DFT results

[ωB97M-V//ωB97X-D3(BJ)] the gas-phase reaction HfCl4 + Si(OSiH3)3 → HfCl3 + SiCl(OSiH3)3, second reactant: a molecular model of an E′ centre, which is a threefold Si with an unpaired electron; surface modeled: silica (remark: not checked against measurements; the saddle lies below the separated products; another of the model's groups binds in the highest saddle, which may lie too low; strong spin-orbit coupling is left out): activation enthalpy at 298 K relative to the separated reactants on the doublet surface = -26.5 kJ mol⁻¹
[ωB97M-V/C-PCM//B3LYP-D4] aqueous cleavage of the Si-O bond of Si(OCH3)2(CH2OC(O)(C(CH3)(=CH2)))-OCH3 by acid hydrolysis with H3O⁺, 3 added explicit waters, c(etchant) = 1 mol/L, along the associative path (remark: this method missed its lab check; probably too high, as the hydronium must stay beside the bond): ΔG‡ at 25 °C (maximum rise in G from the reactants or any prior minimum) = 64.9 kJ mol⁻¹, common logarithm of the transition-state theory (TST) rate per bond per second in 1 molar etchant at 25 °C = 1.4
[r2SCAN ΔSCF on HSE06 geometries] Al2O3 on Al0.25Ga0.75N(0001), Al atom (bonded to 2 O at 1.79 to 1.94 Å and 2 N at 1.87 to 1.89 Å; 2.0 Å from the defect's centre; 0.8 Å into the Al0.25Ga0.75N from the interface at the Ga face (0001) of Al0.25Ga0.75N) at an N vacancy (charge +3; 1.5 Å into the Al0.25Ga0.75N from the interface at the Ga face (0001) of Al0.25Ga0.75N) in a stack (remark: atoms' shifts narrowly missed their lab check; one small model of the interface; the glass has partly ordered; includes a wider rearrangement of the stack; atoms move off their sites; the frozen core made Al's shifts 12% off in test molecules; not converged with the cell's size): Al 2p core-level shift (CLS) from the mean binding energy inside the Al₀.₂₅Ga₀.₇₅N in the absence of the defect = 1.75 eV
[ωB97X-D3(BJ)] gaseous MeOCH2CH2OMe⁺, doublet, cation of: 1,2-dimethoxyethane: Hirshfeld charge q(CH₃) per group = 0.27 e, minimum Hirshfeld charge on a single O atom = -0.05 e, maximum Hirshfeld atomic charge q_max(O) = -0.03 e, min. signed Hirshfeld charge on one CH₂ unit = 0.27 e, maximum Hirshfeld group charge q_max(CH₂) = 0.28 e, spin population of each CH₃ moiety from Hirshfeld analysis = 0.05
[LAK on r2SCAN geometries] amorphous oxide of In and Zn in the atomic ratio 1:3, O atom (bonded to 1 In and 3 Zn at 1.89 to 2.15 Å), quenched sample no. 4, free of defects (remark: such values missed their lab check; a learned potential made the glass): ¹⁷O quadrupole coupling C_Q (eQV_zz/h) = -1.57 MHz
[transition-state theory on r2SCAN+rVV10 (no better than guessing on published processes)] bare Ru(0001) versus amorphous SiO2 with 4.1 OH per nm², initial uptake of (1,3-cyclohexadiene)(p-cymene)ruthenium with no inhibitor, precursor at 10 Pa (remark: this method missed its lab check on sticking probabilities; first steps on ideal surfaces, not a film's selectivity; one patch of a glass that a learned potential made; the limits are for a further step that takes 1 s or no time; the slab has a lower form; this approach missed its lab check on selectivity; uptake on Ru(0001) may be too high; uptake on SiO2 may be too low): lower bound on log10(r_uptake on Ru(0001) / r_uptake on SiO₂) at 150 °C = 1.3, lower bound on log10(r_uptake on Ru(0001) / r_uptake on SiO₂) at 250 °C = 2.3, lower bound on log10(r_uptake on Ru(0001) / r_uptake on SiO₂) at 350 °C = 3.1, orders of magnitude by which uptake on Ru(0001) is faster than on SiO₂ at 150 °C, upper limit = 7.1, orders of magnitude by which uptake on Ru(0001) is faster than on SiO₂ at 250 °C, upper limit = 9.6, orders of magnitude by which uptake on Ru(0001) is faster than on SiO₂ at 350 °C, upper limit = 11.3
[LAK on r2SCAN geometries] a-InGaZnO₄ (low density, 4.75 g/cc), Ga atom (bonded to 4 O; 2.82 Å from the defect) at an O vacancy (charge +2; the missing O was bonded to 2 In and 1 Ga; nearest metals Ga at 2.0 Å, In at 2.4 Å, Zn at 2.8 Å, Ga at 2.8 Å and In at 2.8 Å) (remark: such values missed their lab check; a learned potential made the glass; includes a lasting rearrangement of the glass): ⁷¹Ga quadrupole coupling constant (C_Q) = 8.2 MHz
[RPBE//PBE0-D3(BJ)] gas-phase reaction MoO2Cl2 → MoOCl2 + O (remark: not checked against measurements): heat of reaction, ΔH, at 298 K = 623.9 kJ mol⁻¹
[r2SCAN ΔSCF on r2SCAN+rVV10 geometries] clean Rh(111) surface, surface Rh atom (bonded to 9 Rh, and to N of the adsorbate; 0.1 Å above the adsorbate-free surface's top heavy atom) beside intact adsorbed NH3, coverage = 1.01/nm2: Rh 3d5/2 binding energy (referenced to the Fermi level, calibrated to one measured line) = 307.18 eV, Rh 3d5/2 chemical shift referenced to the substrate's own Rh 3d5/2 line = -0.04 eV, initial-state term of ΔEB(Rh 3d5/2) relative to the substrate line = -0.20 eV, final-state contribution to the Rh 3d5/2 core-level shift relative to the substrate peak = 0.16 eV
[r2SCAN + SOC] tetragonal Li₂Ca₂Ta₃O₁₀ (I4/mmm, No. 139), relaxed using the r2SCAN functional: vF (Fermi-surface average) = 5.41 ×10⁵ m/s
[r²SCAN] bcc W(001)/O (8.3 atoms/nm²)/bcc W(001) interface, listed in order from bottom to top, close-packed rows aligned in plane (remark: an idealized interface; a lower structure may exist): net Bader charge per unit area of the O = -9.8 e/nm²
[r2SCAN ΔSCF on r2SCAN+rVV10 geometries] hydroxylated m-HfO₂(1̄11) slab with 2.3 singly coordinated and 2.3 bridge-bonded OH groups per nm² of surface, C atom (bonded to H and 2 C; one of 3 alike) of intact adsorbed MgCp2, coverage = 0.76/nm2 (remark: its lab check passed, but had no case like this; partly dissociated, with a bond stretched by over 18%): BE(C 1s) relative to E_vac of the surface prior to adsorption (single-line experimental calibration) = 288.26 eV
[PBEsol on HSE06 geometries] hexagonal GaN, V_N-Fe_Ga associate, charge +2, spin 2, about Cs symmetry, nucleus: Fe with 3 N at 1.93 Å, part of the defect and with the most spin (remark: transition-metal guests' couplings missed their lab check; the orbital term is left out, and may be large): isotropic hyperfine constant a of iron-57 = -9.54 MHz, iron-57 axial hyperfine constant (A∥ − A_iso)/2 = -2.88 MHz
[optB88-vdW//rev-vdW-DF2] reaction cyclo[C(CH2CH3)CH2CH2CHCH]* → EtCpH* + H* on Ir(211), EtCpH: 1-ethylcyclopentadiene (remark: not checked against measurements): reaction energy with each species adsorbed separately = -0.69 eV
[r2SCAN+rVV10] Pt4/Cu(111), lowest-energy flat-lying configuration: minimum Pt–Pt distance within the cluster = 2.53 angstrom, min. distance to a surface copper atom = 2.45 angstrom, overall charge state of the cluster from Bader charge analysis = -1.22 e, net Hirshfeld spin moment of the cluster = 0.9 μ_B, metal–support adhesion energy of the whole cluster, with the free cluster held in its adsorbed shape (positive if bound) = 11.20 eV
[GGA-PBEsol] Zn and Ge co-doped wurtzite AlN (12.5% and 12.5% of cation sites, respectively), zero stress, one Al₃₆Zn₆Ge₆N₄₈ special quasirandom structure (SQS), single-domain (remark: not checked against measurements): elastic stiffness C11 = 352 GPa, elastic stiffness C12 = 131 GPa, elastic stiffness C13 = 102 GPa, elastic stiffness C33 = 351 GPa, elastic stiffness C44 = 98 GPa
[PBE0-D3(BJ)//ωB97X-D3(BJ)] Si(NH₂)⁺ + NH₂⁻ channel in the electron-impact ion-pair dissociation of gas-phase Si(NH₂)₂ (remark: not checked against measurements): thermodynamic threshold (T = 0 K) = 10.56 eV
[r2SCAN+rVV10] amorphous SiO₂ functionalized with Si-CH₃ at 4.1 groups per nm², etch step (*O)3Si(CH3) + HF(g) + NH3(g) → (*O)2SiF(CH3) + *OH + NH3(g) (HF breaking the Si-O back bond, with NH3 as the proton's relay), reacting Si initially has nearest neighbors O at 1.61, 1.64 and 1.66 Å and C at 1.84 Å and loses its bond to the one at 1.66 Å, 1.45 nm² cell (remark: one patch of a glass that a learned potential made; one site of one small amorphous model): E_HOMO − E_vac of the slab before reaction = -7.25 eV, lowest unoccupied level of the slab relative to the vacuum level before reaction = -1.11 eV
[LDA] antiparallel bilayer of SnSe2 on GaSe sliding from AbbA BaC to AbbA CbA stacking, atomic planes listed from the bottom, A/B/C for anions, layers strained to share one in-plane unit cell (remark: not checked against measurements; the LDA lacks long-range dispersion): interlayer binding energy (in AbbA CbA stacking) = 10.92 meV/Å²
[transition-state theory with Eckart tunneling on ωB97M-V//ωB97X-D3(BJ)] the gas-phase reaction Ru(C2H5)Cp(CO)2 + SiF(OSiH3)3 → RuCpF(CO)2 + Si(OSiH3)3(CH2CH3), second reactant: a molecular model of a fluoride; surface modeled: silica (remark: not checked against measurements; part of the path wasn't followed, so the barrier may be higher): log10 rate constant (cm3 molecule-1 s-1, 100 °C, high-P limit) = -43.3, log10 rate constant (cm3 molecule-1 s-1, 200 °C, high-P limit) = -37.7, log10 rate constant (cm3 molecule-1 s-1, 300 °C, high-P limit) = -34.0, log10 rate constant (cm3 molecule-1 s-1, 400 °C, high-P limit) = -31.4
[harmonic transition-state theory on r2SCAN+rVV10//rev-vdW-DF2] CCHCHCHO* + O* → CCHCCHO* + OH* step on the (321) surface of Mo (remark: the same calculation in rev-vdW-DF2 missed its lab check on barriers): log10 of the forward rate coefficient in s⁻¹ per surface site at 200 °C, for unit coverages of the reactants = -4.9, log10 of the forward rate coefficient in s⁻¹ per surface site at 300 °C, for unit coverages of the reactants = -1.8, log10 of the forward rate coefficient in s⁻¹ per surface site at 400 °C, for unit coverages of the reactants = 0.4, log₁₀(k_−1/s⁻¹), reverse step, per site with θ = 1 for each reacting adsorbate, T = 300 °C = 1.3
[r²SCAN] interstitial Sn impurity in hydrogenated silicon nitride dielectric (amorphous SiN:H, [H] = 20 at.%), charge state +1, EF at midgap, averaged over the lowest-energy site of each cell (remark: not checked against measurements; the glass is a bond-switching model; the guest binds to a flaw of the glass in some cells): dissolution energy relative to bulk Sn = 2.40 eV, solution energy with a gas-phase Sn atom as reference = -0.73 eV
[r2SCAN molecular dynamics] cubic MgO (Fm3̄m, No. 225), PKA on the Mg sublattice, PKA bonded to 6 O, 184-atom supercell, T = 0 K, recoil about 3° off [111] and 52° from the direction to a bonded neighbor, impact parameter 0.2 Å with the O atom 3.6 Å ahead (remark: this method missed its lab check in oxides): displacement threshold Td for residual damage of any type = 64.5 eV, Ed (Frenkel defect, not necessarily of the primary knock-on atom) = 64.5 eV
[GGA-PBEsol] wz-AlN containing Mg and Zr at overall cation-site fractions of 12.5% and 12.5%, with the dopants filling consecutive (0001) cation layers in turn, no applied stress or strain, modeled with an Al₃₆Mg₆Zr₆N₄₈ cell: piezoelectrically stiffened longitudinal sound velocity along the c axis = 9.33 km s⁻¹